First-principles data

trigonal Ge2Te3 [P-31m] by Boltzmann equation in r2SCAN+rVV10 => coherence fraction κC/(κP + κC) at 300 K from r2SCAN BTE calculations 6.00 %, mean phonon Γ/ω (r2SCAN+vdW, 300 K) 2.6 %
RbNaTa2O6 [Amm2] by r2SCAN+rVV10 => E_f -2.91 eV/atom
BaIrSi [P4/nmm] by the Boltzmann equation for a metal (on r2SCAN's electron-phonon coupling, with PBEsol's spin-orbit correction) (remark: relaxed again to a c axis 7% longer than its try's) => electron mean free path λ at 300 K (r2SCAN, with any SOC correction) 6.9 nm, phonon-limited electrical resistivity at 300 K (r2SCAN, including any spin-orbit correction) 47.43 μΩ·cm
Cu3ZnV4O14 [P1] by Boltzmann equation in r2SCAN+U (remark: without scattering by spins) => lattice thermal conductivity anisotropy κ_max/κ_min at 300 K (r2SCAN+U) 1.9, lowest directional κL at 300 K (r²SCAN+U) 0.94 W/mK, orientation-averaged phonon thermal conductivity at T = 300 K from r²SCAN+U Boltzmann transport calculations 1.48 W/mK
L21 Ru2CrGe by DFT (r2SCAN) => total magnetic moment per atom 0.00 μ_B/atom
tetragonal AcCuOS [P4/nmm] by DFT (r2SCAN) => E_f -2.24 eV/atom
tetragonal CuHg2BS4 [I-4] by r2SCANh => total magnetic moment per atom 0.00 μ_B/atom
PrZrN2 [R-3m] by DFT (r2SCAN) (remark: 4f moments left out) => total magnetic moment per atom 0.00 μ_B/atom
tetragonal PbZrO4 [P-421m] by r2SCAN+rVV10 => cell volume per atom 12.3 A^3/atom
trigonal Ta2VSe6 [P-31m] by r2SCAN+rVV10 => total magnetic moment per atom 0.00 μ_B/atom
orthorhombic Sc3CuO [Cmcm] by DFT (r2SCAN) => cell volume per atom 16.1 A^3/atom
half-Heusler ZrIrAs by hybrid DFT (HSE06) => calculated Eg (direct) 1.06 eV
rhombohedral CdAlSbTe [R3m], temperature: 900, bands: hse06, doping: 20 by r2SCAN's bands fitted to HSE06's (with spin-orbit coupling) => band gap Eg used in the calculation (HSE06 including spin–orbit interaction, overlap counted as negative) 1.44 eV
hexagonal InTi3N2 [P63/mmc] by linear response in r2SCAN => dimensionless e-ph coupling constant 0.66
tetragonal BiFeO4 [I41md] by r2SCAN+U => total magnetic moment per atom 0.00 μ_B/atom
AgPSe [Pnma] by r2SCAN with spin-orbit coupling => energy gap at the r²SCAN level with spin–orbit interaction 0.00 eV
monoclinic MnCu5 [C2/m] by DFT (r2SCAN) => bulk elastic modulus 145 GPa
tetragonal LaAgHg5 [P4/mmm] by DFT (r2SCAN) => total magnetic moment per atom 0.00 μ_B/atom
GdPd3 [Pm-3m] by DFT (r2SCAN) => mass per unit volume 11.36 g/cm3, energy relative to the most stable decomposition products -157 meV per atom, cohesive energy of the solid 4.93 eV/atom, density of states at the Fermi level 0.27 per eV per atom
tetragonal AgCd2InS4 [I-42m] by DD-r2SCANH with spin-orbit coupling => calculated VBM–CBM gap 2.14 eV
tetragonal CaBeTe2 [I-42d] by DFT (r2SCAN) => cell volume per atom 28.9 A^3/atom
orthorhombic Cu2ZnSiTe2S2 [Fmm2] by hybrid DFT (HSE06) => total magnetic moment per atom 0.00 μ_B/atom
cubic CoN (cobalt mononitride) [F-43m] by DFT-PBEsol => mass per unit volume 6.55 g/cm3, energy relative to the most stable decomposition products 24 meV per atom, density of states at the Fermi level 0.71 per eV per atom
trigonal CaMg2P2 [P-3m1] by r2SCAN+rVV10 => E_f -1.15 eV/atom
Nb2RuAl3 [P63/mmc], (10-11) surface by DFT (r2SCAN) => work function 4.28 eV
monoclinic InAs2Se6(010) surface [C2/c] by r2SCAN+rVV10 => E_surf 0.20 J m⁻²
tetragonal Sc2IrGa8 [P4/mmm] by r2SCAN+rVV10 => E_f -0.55 eV/atom
monoclinic Na4GaAl2Si3O12Br(010) surface [Cc] by DFT (r2SCAN) => ionization potential 5.75 eV
hexagonal Sc2AsSe(20-21) surface [P63/mmc] by DFT (r2SCAN) => E_surf 1.01 J m⁻²
cubic KBaLaWO6 [F-43m] by DFT (r2SCAN) => calculated VBM–CBM gap 3.00 eV
Pm2Mg3Hg3 [R3m] by DFT (r2SCAN) => ħω_p (r²SCAN) 4.22 eV, r2SCAN resistivity of a square wire of width 8 nm at 300 K 45.9 μΩ·cm, r2SCAN electron-phonon resistivity at 77 K in the Ziman approximation 5.30 μΩ·cm, electron transport lifetime τtr at 300 K (Drude model, r2SCAN) 10.8 fs, r2SCAN relative temperature coefficient of the electron-phonon resistivity, d(ln ρ)/dT, at 300 K 0.346 % per K, ρ_max/ρ_min over crystal directions 1.14
Al2GeSe [I-42d] by DFT (r2SCAN) => LTC in the direction of easiest heat flow at 300 K from the phonon Boltzmann equation at the r2SCAN level 22.81 W/mK